| compound | space group | case | method | remark | result |
|---|---|---|---|---|---|
| aqueous Si-Si bond oxidation by H$_2$O$_2$ with added NH$_3$ in the SiH(SiH$_3$)F-SiH$_3$ cluster used to model silicon | - | stepwise oxidation by 1 molar preassociated etchant with 3 added explicit waters | LC-ωPBE-D3(BJ)/SMD//B3LYP-D4 | this method missed its lab check; no saddle was found, so a constrained structure stands in for it | ΔG‡(TS1) vs. separated reactants (Si–O formation + H transfer, 25 °C) 36.6 kJ mol⁻¹ |
| amorphous In-Ga-Zn oxide (In:Ga:Zn = 5:1:6) | - | In atom (bonded to 5 O; 2.18 Å from the defect) at an O vacancy (charge +2; the missing O was bonded to 2 In and 2 Zn; nearest metals In at 2.2 Å, Zn at 2.5 Å, Zn at 2.5 Å, Zn at 2.9 Å and Zn at 3.2 Å) | r²SCAN | not checked against measurements; a learned potential made the glass; includes a lasting rearrangement of the glass; without the cell's charged background, about 0.2 eV higher per unit of positive charge; with the core hole its sign may differ | initial-state contribution to the In 1s binding energy shift from the average over In atoms in the defect-free film 0.56 eV; ΔE$_B$(In 1s, initial state) with respect to the same site in the defect-free cell 0.39 eV |
| (60-61) twin GB in TaN (WC prototype) | - | - | r²SCAN | a lower structure may exist | nearest-neighbour N–N spacing (minimum) 2.73 Å; nearest-neighbour N–Ta spacing (minimum) 2.04 Å; nearest-neighbour Ta–Ta spacing (minimum) 2.74 Å |
| zinc-blende CdTe | - | (P$_{\mathrm{Te}}$–Va$_{\mathrm{Te}}$) defect complex, charge +1, Cs symmetry, further mode above the host's phonon bands: the only one, largest on a Cd with 3 Te as neighbours | r²SCAN | - | harmonic frequency 171 cm⁻¹ |
| bare Si(001)-2×1 | - | band of the bend of SiH bonded to Ge and two Si (2 modes per cell) at the reacting site after the step SiHCl3(g) → SiCl3* + H* (at the two atoms of one dimer (bare Si and bare Ge)), A$_{cell}$ = 2.4 nm² | rev-vdW-DF2 | the product may have lower forms | mean harmonic wavenumber weighted by IR intensity 589 cm⁻¹ |
| gas-phase formation of Ni(CH$_2$CHCH$_2$)(PH$_2$) and CH$_3$CHCH$_2$ from Ni(CH$_2$CHCH$_2$)$_2$ and PH$_3$ by protonolysis | - | - | ωB97M-V//ωB97X-D3(BJ) | this method missed its lab check on activation energies | enthalpy of the singlet transition state relative to the separated reactants at 298 K 97.4 kJ mol⁻¹ |
| α-quartz O$_2$Si | P3$_2$21 | (F$_{\mathrm{O}}$–H$_{\mathrm{i}}$) defect complex, μ$_{tot}$(q = +1) = 1 μB, μ$_{tot}$(q = 0) = 0 μB | DD-r²SCAN | one charge is never the lowest (negative U); such values missed their lab check | vertical emission energy for recombination of a conduction band electron with the defect in charge state +1 3.21 eV; optical ionization energy (vertical) for electron detrapping from charge 0 10.13 eV; vertical emission energy for recombination of a valence band hole with the defect in charge state 0 0.45 eV; vertical hole photoionization energy of the defect in charge state +1 7.37 eV |
| gas-phase OA reaction Ir(hfac)(CO)$_2$ + SiH$_2$Cl$_2$ ⟶ Ir(SiH$_2$Cl)(hfac)Cl(CO)$_2$ | - | hfac: hexafluoroacetylacetonate | ωB97M-V//ωB97X-D3(BJ) | this method missed its lab check on activation energies | enthalpy of the singlet transition state relative to the separated reactants at 298 K 84.1 kJ mol⁻¹ |
| amorphous InGaZnO$_4$ with a low mass density of 5.53 g cm⁻³ | - | O atom (bonded to 1 Ga and 2 Zn; 3.45 Å from the defect) at an O vacancy (charge +2; the missing O was bonded to 1 In, 1 Ga and 2 Zn; nearest metals Zn at 1.5 Å, Ga at 2.3 Å, In at 2.4 Å, Ga at 3.2 Å and Zn at 3.3 Å) | r²SCAN | such values missed their lab check; a learned potential made the glass | ¹⁷O quadrupolar coupling constant C_Q 5.38 MHz; electric field gradient asymmetry parameter 0.63 |
| α-quartz GeO$_2$ | P3$_1$21 | (Y$_{\mathrm{Ge}}$–Va$_{\mathrm{O}}$) defect complex, charge 0, spin 1/2, about C1 symmetry, nucleus: Y with 6 O at 2.07 to 3.01 Å, part of the defect, 3.47 Å from the atom with the most spin | HSE06 | this charge is never the stable one; the isotropic part lacks core polarization | ⁸⁹Y isotropic hyperfine coupling constant -3.67 MHz; axial component b of the ⁸⁹Y hyperfine tensor (where A∥ = a + 2b) -0.38 MHz |
| the gas-phase protolysis SiH(CH3)2(OH) + H2O → SiH(CH3)(OH)2 + CH4 | - | - | transition-state theory with Eckart tunneling on ωB97M-V//ωB97X-D3(BJ) | this method missed its lab check on rates | common logarithm of the limiting high-pressure reaction probability per collision at 100 °C -27.9; common logarithm of the limiting high-pressure reaction probability per collision at 200 °C -23.3; common logarithm of the limiting high-pressure reaction probability per collision at 300 °C -20.2; common logarithm of the limiting high-pressure reaction probability per collision at 400 °C -18.0 |
| amorphous In-Ga-Zn oxide (In:Ga:Zn = 2:1:3) | - | O atom (neighbours Zn at 2.00 Å (which has 4 O), In at 2.12 Å (5 O), In at 2.20 Å (4 O), Zn at 2.27 Å (5 O); 2.88 Å from the defect) at an O vacancy (charge 0; the missing O was bonded to 3 In and 1 Zn; nearest metals Zn at 1.9 Å, In at 1.9 Å, In at 2.1 Å, In at 2.3 Å and Ga at 3.3 Å), 1 eV broadening, energy scale calibrated to ZnO's measured peak | r²SCAN with a full core hole | such values missed their lab check; a learned potential made the glass | rising-edge energy at 0.25 Mb in the O K-edge absorption spectrum 530.68 eV; intensity-weighted mean energy of the O K-edge absorption (528–548 eV) 538.15 eV; oxygen K-edge absorption peak energy (1st of 5 peaks) 531.7 eV; O K-edge absorption peak energy (2nd of 5 peaks) 533.9 eV; O K-edge photoabsorption peak location (no. 3 of 5) 537.2 eV; X-ray absorption peak energy E$_p$ (O K edge, 4th of 5 peaks) 539.2 eV |
| initially bare GaAs(110), after adsorbing 5.9 H per nm² | - | 1.35 nm² cell | rev-vdW-DF2//r²SCAN+rVV10 | r2SCAN+rVV10 missed its lab check on level shifts | E$_{vac}$(modified) − E$_{vac}$(unmodified), each relative to the potential deep in the slab -0.11 eV |
| ferroelectric o-phase (Pca21) ZrO$_2$ (001) layer between two grounded Mo (110) contacts | - | 8 cation planes thick, bcc Mo strained to fit the film, abrupt single-domain model, polarization counted from cubic fluorite, with 1/2 O added for each outermost cation at its top interface, polarized away from the top interface, at the interface that the polarization points away from | r²SCAN+rVV10 | not checked against measurements | number of contacts per unit area between film O and electrode Mo atoms 27.5 per nm²; closest O(film)···Mo(electrode) contact 2.06 Å; mean interfacial bond length between film O and electrode Mo 2.17 Å; number of contacts per unit area between film Zr and electrode Mo atoms 22.5 per nm²; closest Zr(film)···Mo(electrode) contact 3.03 Å; mean interfacial bond length between film Zr and electrode Mo 3.53 Å |
| GaP (F-43m) at 6.25% Si occupancy of the Ga site (1.5×10²¹ Si atoms per cm³) | - | periodic dopants in charge state q = 0, undoped lattice parameters from r2SCAN, w/o SOC | TASK on r²SCAN geometries | the same calculation in HSE06 missed its lab check | calculated bandgap shift upon doping, measured between the host-like band edges -0.085 eV |
| the reaction Hf(CH3O)(MeCp)2(NH3)* → Hf(CH3O)(MeCp)2(NH2)* + H* on Hf/N-terminated HfN(100) | - | - | harmonic transition-state theory on rev-vdW-DF2 | this method missed its lab check on barriers | log10(k$_f$/s⁻¹) at 200 °C 8.8; log10(k$_f$/s⁻¹) at 300 °C 9.4; log10(k$_f$/s⁻¹) at 400 °C 9.9; log10 of the reverse rate constant in s⁻¹ at 300 °C, per site at unit coverages -5.7 |
| GaSb | F-43m | P_Sb substitutional defect at a 90° Shockley partial with Ga core, Burgers vector 1/6⟨112⟩, line along ⟨110⟩, glide plane (111), core structure: glide set, with the double-period reconstruction, one defect per 17.3 Å of line | r²SCAN | this method missed its lab check in Si | dislocation binding energy for a Fermi level 0.07 eV above the valence band maximum, positive if attractive 0.26 eV; dislocation binding energy for a Fermi level 0.37 eV above the valence band maximum, positive if attractive 0.26 eV |
| a Si dangling bond (backed by three O) near the interface of SiO2 on Si0.75Ge0.25(110) strained to Si | - | 4.3 Å into the amorphous SiO2 from interface 2, total charge 0, reaction: Si-H + HCl → Si-Cl + H2 | HSE06 | one path at one site in one model; an end point may not be fully relaxed; not checked against measurements | reverse energy barrier 2.54 eV |
| conversion of In(OH)$_2$(NHInCl$_2$(H$_2$O))(H$_2$O) into In(OH)$_2$(NH$_2$)(H$_2$O) and InCl$_3$(H$_2$O) by reaction with HCl in water | - | 1 M undissociated species in pure water, implicit solvent only | LC-ωPBE-D3(BJ)/SMD//B3LYP-D4 | checked against only a few measurements | Gibbs free energy of reaction at 25 °C -65.8 kJ mol⁻¹ |
| SiH(GeH$_3$)$_2$-H cluster modelling SiGe, with its Si-H bond oxidized by CH3C(O)OOH + HF in aqueous solution | - | microsolvated by 3 additional waters, 1 M etchant with its components preassociated, oxidation in a single step | LC-ωPBE-D3(BJ)/SMD//B3LYP-D4 | this method missed its lab check | complexation free energy at 25 °C (reactant complex minus separated reactants) 21.7 kJ mol⁻¹; free energy barrier from the separated reactants at 25 °C for forming Si–O and H–O bonds and breaking Si–H and O–O bonds with transfer of 4 H 158.1 kJ mol⁻¹; Gibbs free energy change from the separated reactants to the product complex at 25 °C -398.0 kJ mol⁻¹ |
| slab model of the tetragonal Hf$_{0.5}$Zr$_{0.5}$O$_2$ (112) surface (P42/nmc, free-standing, 8 cation layers) | - | Miller indices referred to a 3.6 × 3.6 × 5.2 Å cell, alternating Hf and Zr planes, 3 HCl adsorbed per 37 Å² cell on each surface | r²SCAN+rVV10 | not checked against measurements; it may have no barrier to the lower form; sensitive to the arrangement of H; only metastable | average nearest-neighbour bond length in cation plane 7 starting from the higher-vacuum-level face 2.144 Å; average nearest-neighbour bond length in cation plane 8 starting from the higher-vacuum-level face 2.212 Å |
| reaction CH$_2$N* → CH$_2$* + N* on Al-terminated D023-ZrAl$_3$(110) | - | - | harmonic transition-state theory on RPBE//rev-vdW-DF2 | - | log10(k$_f$/s⁻¹) at 200 °C -0.7; log10(k$_f$/s⁻¹) at 300 °C 1.8; log10(k$_f$/s⁻¹) at 400 °C 3.5; log10 of the reverse rate constant in s⁻¹ at 300 °C, per site at unit coverages -4.8 |
| hydroxylated MgO(111), with 13.1 bridging OH per nm² | - | Cl atom (bonded to Zr; accepting an H bond from O; one of 4 alike) of intact adsorbed ZrCl4, coverage 1.09 per nm² | PBEsol ΔSCF on r²SCAN+rVV10 geometries | not checked against measurements | Cl 2p3/2 binding energy shift relative to Cl bonded to Zr in gas-phase ZrCl$_4$ -5.24 eV |
| fivefold-coordinated site on GaF$_3$(01-12) | - | ligand transfer F* + SiHCl(CH3)2 → H* + SiFCl(CH3)2, which hands H to a top Ga atom (originally bonded to 5 F), A = 2.01 nm² per surface cell | ωB97M-V//r²SCAN+rVV10 | r2SCAN+rVV10 missed its lab check on barriers; a lower path may exist; a more strongly bound state lies off this path | largest cumulative energy rise from any state to a later one on the reaction and desorption pathway 0.97 eV |
| antipolar orthorhombic (Pbca) ZrO$_2$ doped with 12.5 cat.% Tm, charge-compensated by oxygen vacancies on 3.12% of the O sites | - | cell and ions relaxed to zero stress, single Zr$_{28}$Tm$_4$O$_{62}$ SQS cell | PBEsol | not checked against measurements | shortest edge length of the pseudo-cubic unit cell 5.076 Å; second-longest pseudocubic lattice parameter 5.119 Å; max(a$_{pc}$, b$_{pc}$, c$_{pc}$) 5.243 Å |
| Ru | P6$_3$/mmc | Ar bound to a monovacancy, Ar coordination: 12 Ru, includes vacancy creation, reference state: gaseous Ar | RPBE on rescaled r²SCAN geometries | not checked against measurements | solution energy without ZPE correction 8.92 eV; energy of solution corrected for zero-point vibrations using r2SCAN frequencies 8.95 eV |
| Re | P6$_3$/mmc | unsupported (0001) film with a thickness of 0.89 nm, made, 4-layer slab | r²SCAN | - | geometry-optimised interlayer separation (layers 1 and 2 from the top) 2.082 Å; geometry-optimised interlayer separation (layers 2 and 3 from the top) 2.339 Å; geometry-optimised interlayer separation (layers 3 and 4 from the top) 2.082 Å |
| TiN(111), with a full layer of NH in the places of the next N | - | In atom (in C2H6In; bonded to 2 C, and to 2 N of the surface) of the adsorbed product of the step N-H* + InMe3 → N-InMe2* + CH4, coverage 1.08 per nm² | r²SCAN ΔSCF on r²SCAN+rVV10 geometries | its lab check passed, but had no case like this; an idealized termination; its calibration, in a metal, may not carry over; the product may have lower forms; the hole is probably overscreened in this small cell | BE(In 3d5/2) relative to the Fermi edge with single-line experimental calibration 444.75 eV |
| 4H-CSi | - | complex of vanadium substituting for silicon and a vacant carbon site, C(h) and Si(h) sites, total moment 0 μB at q = -1 and 1 μB at q = -2, metastable geometry at q = -2 | r²SCAN | such values missed their lab check | lattice relaxation energy in charge state -1, starting from the relaxed structure of charge state -2 0.30 eV; dimensionless Huang–Rhys coupling constant S for the defect relaxing in charge state -1 from its charge -2 geometry 4.6; effective phonon frequency ħΩ for charge state -1 in the -1/-2 configuration coordinate diagram 54 meV; lattice relaxation energy in charge state -2, starting from the relaxed structure of charge state -1 0.28 eV; dimensionless Huang–Rhys coupling constant S for the defect relaxing in charge state -2 from its charge -1 geometry 4.4; effective phonon frequency ħΩ for charge state -2 in the -1/-2 configuration coordinate diagram 51 meV |
| the reaction HI* → H* + I* on Mo(110) precovered with 12.5 CO per nm² | - | 1.12 nm² cell | r²SCAN+rVV10//rev-vdW-DF2 | the same calculation in rev-vdW-DF2 missed its lab check on clean surfaces' barriers; the saddle is mainly another motion than the bond's breaking | barrier height from the adsorbed reactant to the transition state 0.38 eV; activation barrier for the back reaction starting from separately adsorbed products 2.35 eV; E$_a$,app (from the gas-phase reactant) 0.23 eV |
| amorphous 1:3:2 indium-gallium-zinc oxide | - | Zn atom (neighbours O at 1.90, 1.95, 2.00 and 2.03 Å; nearest metal Zn at 2.88 Å; 3.94 Å from the defect) at interstitial H (charge +1; as a hydroxyl; nearest metals Zn at 2.3 Å, Ga at 2.3 Å, Zn at 2.8 Å, Ga at 2.9 Å and Ga at 3.0 Å) | LAK on r²SCAN geometries | such values missed their lab check; a learned potential made the glass; includes a lasting rearrangement of the glass | ⁶⁷Zn quadrupole coupling C_Q (eQV_zz/h) -24.3 MHz; electric field gradient asymmetry parameter 0.17 |
| Y segregant at the N-terminated Cu(111)/TiN(111) coincidence interface | - | areal solute density 1/0.66 nm⁻², commensurate 4:3 surface cells, θ = 30°, ε(TiN) = -2.4%, -2.4% | PBEsol | not checked against measurements; an idealized interface, with no sites tried inside the TiN; may depend strongly on the coverage; the two sides sheared, so it depends on the coverage | segregation energy at the most stable site, relative to a substitutional site in bulk Cu (negative = favorable segregation) -2.38 eV |